DFT results

formula	symmetry	case	theory	electronic density of states near the Fermi level (within about 0.4 eV) [states/eV per atom]
Hf₅ZrN₆	P2/m, No. 10	V_Hf× (site 1 of 3), 24-atom cell	vdW-DF2	0.254